First-principles data

- Al5In2As4Sb3 [R3m]: N12 computed energy band gap 0.00 eV
- Co8BC3 [C2/m], spins ferromagnetic: HSE12 computed energy band gap 0.00 eV
- AcLaBa2O4I2 [Pm], Amm2 chemical order, 53% hetero-pairs: HSE03 computed energy band gap 4.43 eV
- NaLaSeSO8 [P3m1]: hybrid DFT (HSE06) computed energy band gap 6.00 eV
- Pb3Ge2Sn [I-4m2], -2.25% (001) biaxial strain, out-of-plane dimension fixed: hybrid DFT (HSE06) computed energy band gap 0.00 eV
- ScRh2PtB [P4/mmm], on the lattice of ScRh2NiB: DFT (LDA) computed energy band gap 0.00 eV
- InNa2BO4 [I-4]: hybrid DFT (HSE06) computed energy band gap 4.12 eV
- ordered MgSn0.5Si0.5N2 [I-4], (001) plane strained biaxially by -4.5%: evGW@r²SCAN computed energy band gap 4.24 eV